First-principles data

With DLPNO-CCSD(T)/CBS//B3LYP-D4 plus ωB97M-V/SMD solvation with no outer waters, we obtain for the conversion of [TeO(OH)$_{2}$(H$_{2}$O)] to [Te(C$_{3}$H$_{3}$O$_{4}$)(OH)$_{3}$] in water with uptake of C$_{3}$H$_{4}$O$_{4}$ and release of H$_{2}$O (ligand, in any protonation state: malonate) (remark: not checked against measurements, and ωB97M-V/SMD's mean absolute error on binding constants is 9.3 log units) a log10 of the equilibrium constant at 25 °C of 3.3.
With r²SCAN on HSE06 geometries, we obtain for Ca on Y's site next to Si on Y's site in cubic Y2O3 (Ia-3) (charge -1, spin 1/2, on the Y site with 6 O at a mean 2.28 Å and the Y site with 6 O at a mean 2.28 Å, about C1 symmetry, nucleus: O with 4 Y at 2.23 to 2.30 Å, 4.25 Å from the atom with the most spin) (remark: this charge is never the stable one) a quadrupole coupling eQVzz/h of ¹⁷O of -1.08 MHz and a net spin on the atom (in its Voronoi cell) of 0.067 electrons.
With r²SCAN on HSE06 geometries, we obtain for the iron-aluminum pair (FeGa–AlGa) in monoclinic Ga$_{2}$O$_{3}$ (charge 0, spin 5/2, on the Ga site with 6 O at a mean 2.00 Å and the Ga site with 6 O at a mean 2.00 Å, about C1 symmetry, nucleus: O with 3 Ga at 1.86 to 2.08 Å and 1 Fe at 2.05 Å, 2.05 Å from the atom with the most spin) (remark: in a test radical the isotropic part was over 25% off the all-electron value) an isotropic ¹⁷O hyperfine coupling a of -11.4 MHz and an axial ¹⁷O hyperfine coupling b (A∥ = a + 2b) of -3.04 MHz.
With rev-vdW-DF2, we obtain for CoCp(CO)2 adsorbed on Co/Si-terminated CoSi(100) precovered with 15.4 H per nm² (1.56 nm² of surface per periodic cell) a net Bader charge on the adsorbate of -0.14 e, a work function change on adsorption of -0.48 eV and a highest harmonic wavenumber of the adsorbate of 3156 cm-1.
Calculations on breakdown of CHN(C)CHCHN already adsorbed on Co/Si-terminated CoSi$_{2}$(110) into CHCHN* and CHNC* with optB88-vdW//rev-vdW-DF2 (remark: not checked against measurements; the surface itself rearranges) yield a reaction energy (each species adsorbed separately) of -0.31 eV.
With r²SCAN+rVV10, we obtain for polar Pca2₁ Hf$_{0.5}$Zr$_{0.5}$O$_{2}$ with cation-site Sc and anion-site Cl fractions of 6.25% and 3.12% respectively (unstressed, one Hf$_{15}$Zr$_{15}$Sc$_{2}$O$_{62}$Cl$_{2}$ SQS, uniform polarization inversion, SA-type oxygen displacement across the cation planes, Pbcm structure on the path) (remark: this method missed its lab check; real films switch at far lower fields) an intrinsic coercive field from the path's steepest slope (forward) of 13.9 MV/cm and an intrinsic coercive field from the path's steepest slope (backward) of 13.5 MV/cm.
Calculations on an O atom (bonded to 1 In and 2 Zn; 1.97 Å from the defect) at interstitial H (charge +1; as a hydroxyl; nearest metals Zn at 2.4 Å, In at 2.5 Å, Zn at 2.5 Å, In at 2.9 Å and Zn at 3.1 Å) in amorphous In-Zn oxide (In:Zn = 2:1) with r²SCAN (remark: not checked against measurements; a learned potential made the glass; without the cell's charged background, about 0.2 eV higher per unit of positive charge; with the core hole its sign may differ) yield an initial-state O 1s binding-energy shift (relative to its element's mean in the defect-free film) of -0.48 eV and an initial-state O 1s binding-energy shift (relative to the same atom without the defect) of 0.27 eV.
Calculations on a P vacancy near the interface of pseudomorphic In0.5Ga0.5P on GaAs(001) (0.7 Å into the In0.5Ga0.5P from interface 1, at a site bonded to 3 Ga + 1 In) with HSE06 (remark: one site in one model; one charge is only metastable; this method missed its lab check) yield a transition level above valence band of GaAs (+3/+2) of -0.11 eV, a transition level below conduction band of GaAs (+3/+2) of 1.36 eV, a transition level above valence band of In0.5Ga0.5P (+3/+2) of 0.24 eV, a transition level below conduction band of In0.5Ga0.5P (+3/+2) of 1.51 eV, a transition level above valence band of GaAs (+3/+1) of -0.30 eV and a transition level below conduction band of GaAs (+3/+1) of 1.54 eV.
Calculations on gaseous Ir(CO)(PH3) (name: carbonyl(phosphine)iridium) with binary-encounter-Bethe (BEB) theory on G0W0 levels//ωB97X-D3(BJ) (remark: not checked against measurements) yield a total electron-impact ionization cross section at 50 eV of 15.9 Å², a total electron-impact ionization cross section at 70 eV of 16.4 Å², a total electron-impact ionization cross section at 100 eV of 15.7 Å², a total electron-impact ionization cross section at 200 eV of 12.3 Å², a total electron-impact ionization cross section at 500 eV of 7.20 Å² and a total electron-impact ionization cross section at 1000 eV of 4.36 Å².
With DD-RSH-CAM, we obtain for iron in an interstitial position (Fe$_{\mathrm{i}}$) in zinc-blende ZnTe (remark: the guest may have taken a host atom's site) a distance from the Fe atom to its nearest neighbour, Zn (charge 0) of 2.55 Å.
With r²SCAN with a full core hole, we obtain for an O atom (neighbours Ga at 1.81 Å (which has 4 O), Ga at 1.83 Å (4 O), Zn at 2.08 Å (5 O); 2.68 Å from the defect) at an O vacancy (charge 0; the missing O was bonded to 3 Ga; nearest metals Ga at 1.6 Å, Ga at 1.7 Å, Ga at 2.3 Å, Ga at 3.2 Å and Ga at 3.3 Å) in amorphous gallium zinc oxide with an atomic Ga:Zn ratio of 5:1 (convolved with a 1 eV broadening function, energies calibrated on the observed peak of ZnO) (remark: not checked against measurements; a learned potential made the glass; includes a lasting rearrangement of the glass) a peak cross-section of the O K-edge absorption (1st of 4 peaks) of 0.89 Mb, a peak cross-section of the O K-edge absorption (2nd of 4 peaks) of 0.71 Mb, a peak cross-section of the O K-edge absorption (3rd of 4 peaks) of 0.60 Mb and a peak cross-section of the O K-edge absorption (4th of 4 peaks) of 0.49 Mb.
With RPBE on rescaled r²SCAN geometries, we obtain for a free-standing 1.01 nm diameter [0001] nanowire of Nb1 Si2 (P6$_{2}$22, #180) (36 atoms per unit cell, composition Nb$_{12}$Si$_{24}$) (remark: partly reconstructed from the ideal cut; functionals differ widely on its moments; its moments gain little, and may vanish with more k-points) a density of states at the Fermi level of 0.722 states/(eV atom).
Calculations on the encounter complex in the gas-phase protolytic reaction of SnCl$_{4}$ with CH$_{3}$CH$_{2}$OH yielding Sn(CH$_{3}$CH$_{2}$O)Cl$_{3}$ and HCl (S = 0) with ωB97M-V//ωB97X-D3(BJ) (remark: not checked against measurements) yield an enthalpy at 298 K relative to the separated reactants of -43.6 kJ/mol.
With PBEsol on HSE06 geometries, we obtain for Sc on Al's site next to a vacancy of N in wurtzite AlN (P63mc) (charge -1, spin 1, about Cs symmetry, nucleus: Al with 4 N at 1.86 to 1.90 Å, 5.3 Å from the atom with the most spin, mean of 2 alike) (remark: the isotropic part lacks core polarization) an isotropic ²⁷Al hyperfine coupling a of 14.7 MHz and an axial ²⁷Al hyperfine coupling b (A∥ = a + 2b) of 0.91 MHz.
With transition-state theory with Eckart tunneling on r²SCAN-D4//ωB97X-D3(BJ), we obtain for the homogeneous gas reaction in which GeH$_{2}$Cl$_{2}$ and AlH$_{3}$ swap ligands to yield GeH$_{3}$Cl and AlH$_{2}$Cl (remark: not checked against measurements; overstated, as the saddle lies below the reactants) a log10 of the rate constant in cm³ molecule⁻¹ s⁻¹ (100 °C, high-pressure limit) of -10.3, a log10 of the rate constant in cm³ molecule⁻¹ s⁻¹ (200 °C, high-pressure limit) of -10.8, a log10 of the rate constant in cm³ molecule⁻¹ s⁻¹ (300 °C, high-pressure limit) of -11.2 and a log10 of the rate constant in cm³ molecule⁻¹ s⁻¹ (400 °C, high-pressure limit) of -11.5.
With HSE06, we obtain for a gallium vacancy near the interface of SiO$_{2}$ with the (1$\bar{1}$00) surface of GaN (6.3 Å deep in GaN, measured from interface 1, 4-fold coordinated by N) (remark: one site in one model; a metastable level; the defect moves or rebonds away from this site; this method missed its lab check; includes rebonding) a vertical level above valence band of GaN (charge +3 to +2) of 2.00 eV, a relaxation energy after the vertical transition (charge +3 to +2) of 1.09 eV, a vertical level above valence band of GaN (charge +2 to +3) of -0.33 eV, a relaxation energy after the vertical transition (charge +2 to +3) of 1.24 eV and a mass-weighted displacement ΔQ between the charge states (+3/+2) of 11.6 amu^½ Å.
With r²SCAN+rVV10 on rescaled PBEsol geometries, we obtain for the solute W on the (0001) surface of Ru (P6$_{3}$/mmc, #194) (B ledge (close-packed, triangular-microfacet riser) in an alternating A/B step train on the (01$\bar{1}$9) vicinal plane, not reconstructed, 10.5 Å mean terrace width, one W for each 8.1 Å of ledge) (remark: this method missed its lab check) a binding energy to the step (from its best terrace site to its best step site, positive if it gathers at steps) of 0.32 eV, a change in the step energy per length (on moving the W from the terrace to the step) of -39 meV/Å, a log10 of the ratio of its best step site's occupancy to its best terrace site's (dilute Boltzmann estimate at 25 °C) of 5.4, a log10 of the ratio of its best step site's occupancy to its best terrace site's (dilute Boltzmann estimate at 200 °C) of 3.4 and a log10 of the ratio of its best step site's occupancy to its best terrace site's (dilute Boltzmann estimate at 400 °C) of 2.4.
Calculations on substitutional osmium on the niobium site (OsNb) in Al3 Nb1 (I4/mmm, #139) with PBEsol on r²SCAN geometries (remark: not checked against measurements) yield a solution energy (against bulk Os and bulk Nb) of 1.40 eV.
With r²SCAN on r²SCAN+rVV10 geometries, we obtain for a C atom (bonded to 3 H and O; one of 4 alike) of intact adsorbed Hf(OMe)4 on β-Si$_{3}$N$_{4}$(0001) with 6.0 F and 6.0 NH per nm² (surface concentration Γ = 0.67 nm⁻²) (remark: at best metastable, as a reacted form is lower) a Bader charge of C (ground state) of 0.55 e, a Bader charge of C (with the core hole, counting its charge) of -0.55 e, an adsorbate's gain of Bader electrons with the core hole (which overstates the charge transfer) of 0.06 and a range of the initial-state C 1s shifts over the like atoms (highest less lowest) of 0.41 eV.
Calculations on rock-salt AlN doped with 16.7 at.% Fe (cation basis) (σ = 0, single SQS configuration, Al$_{40}$Fe$_{8}$N$_{48}$) with r²SCAN+rVV10 (remark: an electronic state is unsure) yield a mean Bader charge of Al of 2.54 e, a mean Bader charge of Fe of 1.53 e and a mean Bader charge of N of -2.37 e.
With HSE06, we obtain for substitutional ruthenium on the zinc site (RuZn) in wurtzite ZnO (net magnetization 0 μB (q = +2), 1 μB (q = +1), metastable geometry for q = +1) (remark: a lower electronic state was found; from an extrapolated curve; such barriers missed their lab check, and real ones can be far lower) a classical capture barrier from the configuration-coordinate curves (electron capture at charge +2) of 0.04 eV, a Marcus capture barrier (electron capture at charge +2) of 0.04 eV and a Marcus capture barrier (hole capture at charge +1) of 0.11 eV.
Calculations on an O atom (neighbours Ga at 1.93 Å (which has 4 O), In at 2.10 Å (3 O), In at 2.10 Å (5 O), Zn at 2.30 Å (5 O); 3.19 Å from the defect) at an O vacancy holding one H (charge 0; as H on metal; the missing O was bonded to 3 In and 1 Zn; nearest metals In at 1.9 Å, In at 2.4 Å, Zn at 2.5 Å, In at 2.6 Å and Zn at 3.6 Å) in amorphous multicomponent oxide with In, Ga and Zn cations in a mole ratio of 4:2:3 with LAK on r²SCAN geometries (remark: not checked against measurements; a learned potential made the glass; it may ionize in a larger cell; this form is never the stable one in HSE06) yield an isotropic ¹⁷O hyperfine coupling of -59.7 MHz, a principal ¹⁷O hyperfine value (smallest in size) of -50.0 MHz, a principal ¹⁷O hyperfine value (middle in size) of -50.3 MHz and a principal ¹⁷O hyperfine value (largest in size) of -78.8 MHz.
Calculations on the reaction Si-O + H2S → Si-SH + H-O of one molecule with one Si-O bond in phosphosilicate glass with one P to eight Si (modelled as Si32P4O74) (at one 1.63 Å bond picked for a low product, with the attacked Si bonded to 4 O, and the leaving O to 2 Si at an angle of 137° to the bond) with r²SCAN on r²SCAN+rVV10 geometries (remark: not checked against measurements; the glass is a bond-switching model) yield an energy of the molecule beside the bond before it reacts (relative to the free gas and the empty glass) of -0.16 eV.
Calculations on a methanol molecule adsorbed on the clean (110) surface of GaP (non-dissociative adsorption, θ = 0.80 nm⁻²) with r²SCAN+rVV10 yield a shortest bond from adsorbate O to surface Ga of 2.07 Å, a largest change in O-H bond length on adsorption of 0.023 Å, a largest change in C-O bond length on adsorption of 0.022 Å and a largest change in C-H bond length on adsorption of -0.006 Å.
Calculations on Pd on Mg's site in MgO (Fm-3m) (net spin 0 μB at charge +2 and 1 μB at charge +1) with r²SCAN (remark: this method missed its lab check) yield a transition level above valence band (+2/+1) of 1.10 eV and a transition level below conduction band (+2/+1) of 4.59 eV.
With transition-state theory on r²SCAN+rVV10, we obtain for one CH4 molecule in a-GeS$_{2}$ (remark: not checked against measurements; a learned potential made the glass; uncertain by an order of magnitude or more; a real film may be far more permeable; in some cells the top is approximate, as no saddle converged, or what the saddle joins is unconfirmed, or the barrier is only a lower bound for its path, or one of the path's saddles is unconfirmed, so the barrier may be too low) a log10 of the permeability in mol/(m s Pa) (dilute gas, 25 °C, median over 5 cells) of -25.5, a log10 of the permeability in mol/(m s Pa) (dilute gas, 200 °C, median over 5 cells) of -21.3 and a log10 of the permeability in mol/(m s Pa) (dilute gas, 400 °C, median over 5 cells) of -19.1.
With PBEsol, we obtain for Hf$_{0.5}$Zr$_{0.5}$O$_{2}$ (Pca2₁) ((101) film, +1% biaxial strain, one Hf$_{16}$Zr$_{16}$O$_{64}$ SQS, lowest-barrier unconstrained switching path found, 32 f.u.) (remark: not checked against measurements; its saddle is one of uniform reversal) a switching barrier of 52.4 meV per formula unit.
With r²SCAN + one-dimensional multiphonon theory with HSE06 coupling, we obtain for substitutional titanium on the lanthanum site (TiLa) in hexagonal La$_{2}$O$_{3}$ (net magnetization 1 μB (q = 0), 0 μB (q = -1), metastable geometry for q = -1) (remark: from an extrapolated curve; such values missed their lab check badly, and real capture can be far faster) a direct multiphonon capture cross-section at 300 K (electron capture at charge 0) of 3.8e-17 cm².
Calculations on the band of the bend of CH bonded to two C and Hf (mixed with the C-C stretch of CH bonded to two C and Hf; the 4th highest in wavenumber of 6 such; 4 modes per cell) at the reacting site after the step O-H* + HfCp2Cl2 → O-Hf(C5H5)2Cl* + HCl on hydroxylated monoclinic HfO2(-111), with 2.3 terminal OH and 2.3 bridging OH per nm² (1.3 nm² cell) with PBEsol (remark: such values missed their lab check in r2SCAN+rVV10; the product may have lower forms) yield a harmonic wavenumber (intensity-weighted mean) of 1010 cm-1.
Calculations on a Ga atom (bonded to 4 O; 3.53 Å from the defect) at interstitial H (charge -1; as H on metal; nearest metals Zn at 1.6 Å, Zn at 1.7 Å, Ga at 2.7 Å, Zn at 3.0 Å and Ga at 3.5 Å) in amorphous gallium zinc oxide with an atomic Ga:Zn ratio of 1:2 with LAK on r²SCAN geometries (remark: such values missed their lab check; a learned potential made the glass; usually not the lowest form at this charge; includes a lasting rearrangement of the glass) yield a quadrupole coupling C_Q of ⁷¹Ga of -11.3 MHz.
With RPBE//rev-vdW-DF2, we obtain for CH$_{3}$CH$_{2}$I* → C$_{2}$H$_{5}$* + I*, Rh(111), 2.5 Me-amd nm⁻² precoverage (1.57 nm² cell, Me-amd: N,N'-dimethylacetamidinate) (remark: any barrier to entering the layer is left out) an energy of the transition state relative to the gas-phase reactant of 1.32 eV.
With HSE06 + transition-state theory with r²SCAN prefactors, we obtain for Cl at an interstitial site in amorphous In-Ga-Zn oxide (In:Ga:Zn = 5:1:6 at. ratio) (site-averaged) (remark: a learned potential made the glass; not checked against measurements; a lower hop is often missed; one hop doesn't show how mobile it is) a log10 of the lowest-barrier hop's rate per second (charge -1, Cl moves to another place, at 100 °C) of -8.3, a log10 of the lowest-barrier hop's rate per second (charge -1, Cl moves to another place, at 250 °C) of -2.2 and a log10 of the lowest-barrier hop's rate per second (charge -1, Cl moves to another place, at 400 °C) of 1.2.